Simulation summary

Task: estimate the PET-MAD-S 1.6+D3(BJ) (machine-learned potential) result for ZrNAt (Pmmn).
Answer: heat of formation -1.64 eV/atom

Q: What does DFT-HSE06 give for Fe5In2Si (Fmmm) (remark: not the ground state; doubtful: it includes the strain energy of another functional's geometry)?
A: The heat of formation is 0.36 eV/atom.

Task: estimate the DFT (LDA) result for SnAl2O4 (Cmcm).
Answer: heat of formation -2.65 eV/atom

Task: estimate the mBEEF result for PbGeTeO6 (P-6c2).
Answer: heat of formation -1.53 eV/atom

Q: What does DFT-PBEsol give for In4PAsBiSb (Pm)?
A: The heat of formation is -0.05 eV/atom.

Task: estimate the DFT-PBEsol result for BiSbTe3 (C2/m).
Answer: heat of formation -0.01 eV/atom

Q: What does vdW-DF3-opt1 give for NaCu2VSe4 (P-42m) (remark: doubtful: it includes the strain energy of another functional's geometry)?
A: The heat of formation is -0.55 eV/atom.

Task: estimate the DFT-PBEsol result for HfTiNi2Ge4 (P4mm).
Answer: heat of formation -0.56 eV/atom

Q: What does DFT (LDA) give for Li2MgSnSe4 (I-4)?
A: The heat of formation is -0.96 eV/atom.

Task: estimate the DFT-r2SCAN result for CsYbBr3 (Pm-3m) (remark: doubtful: two programs disagree under PBEsol).
Answer: heat of formation -2.44 eV/atom

Q: What does DFT-r2SCAN give for FeNi7 (P-6m2)?
A: The heat of formation is -0.02 eV/atom.

Q: What does MACE-MPA-0 (machine-learned potential) give for TiAuIn2 (P4/mmm)?
A: The heat of formation is -0.22 eV/atom.

Task: estimate the DFT-PBEsol result for SrTa2Sb2O11 (Cm).
Answer: heat of formation -2.21 eV/atom

Q: What does DFT-PBEsol give for NbNiSi (Pnma)?
A: The heat of formation is -0.80 eV/atom.

Task: estimate the MACE-MPA-0 (machine-learned potential) result for Rh3Ni (R-3m).
Answer: heat of formation 0.04 eV/atom

Q: What does rVV10 give for NbHf2Se2Te4 (P3m1)?
A: The heat of formation is -0.60 eV/atom.

Q: What does DFT-PBEsol give for Cu2HgGeS2Te2 (Fmm2)?
A: The heat of formation is -0.18 eV/atom.

Task: estimate the r2SCAN+rVV10 result for W2RuPt2Si4 (P3m1).
Answer: heat of formation -0.14 eV/atom

Task: estimate the DFT-PBEsol result for Li3BiO4 (P2/c).
Answer: heat of formation -1.63 eV/atom

Q: What does DFT-HSE06 give for AgNi3Sn3 (Cm) (remark: doubtful: it includes the strain energy of another functional's geometry)?
A: The heat of formation is -0.14 eV/atom.

Q: What does MACE-MPA-0 (machine-learned potential) give for W2IrPt (Pmmm)?
A: The heat of formation is -0.26 eV/atom.

Q: What does SevenNet-0 (machine-learned potential) give for LaCoNiGa5 (C2/m)?
A: The heat of formation is -0.50 eV/atom.

Task: estimate the vdW-DF3-opt2 result for Hf3TaSiGe (Aem2) (remark: doubtful: it includes the strain energy of another functional's geometry).
Answer: heat of formation -0.65 eV/atom

Task: estimate the DFT-r2SCAN result for V2Si2O7 (Fd-3m).
Answer: heat of formation -2.81 eV/atom

Q: What does DFT-r2SCAN give for Mn3PtPdNi7 (Fmmm)?
A: The heat of formation is -0.26 eV/atom.

Q: What does DFT (LDA) give for C2H6IN (Pbca) (remark: doubtful: it includes the strain energy of another functional's geometry)?
A: The heat of formation is -0.15 eV/atom.

Task: estimate the DFT-r2SCAN result for Ta5TiSi8 (Amm2).
Answer: heat of formation -0.33 eV/atom

Task: estimate the RPA@r2SCAN result for Pt7Cu (Fm-3m).
Answer: heat of formation -0.10 eV/atom

Task: estimate the DFT-HSE06 result for Ge6Si5C3 (Cm) (remark: doubtful: it includes the strain energy of another functional's geometry).
Answer: heat of formation 0.34 eV/atom

Task: estimate the r2SCAN+rVV10 result for cubic Sr2FeMoO6 (remark: doubtful: it includes the strain energy of another functional's geometry).
Answer: heat of formation -2.69 eV/atom

Q: What does DFT-r2SCAN give for MoInO4 (Cmmm)?
A: The heat of formation is -2.00 eV/atom.

Task: estimate the DFT-PBEsol result for CoTaMo4 (Cmmm).
Answer: heat of formation 0.11 eV/atom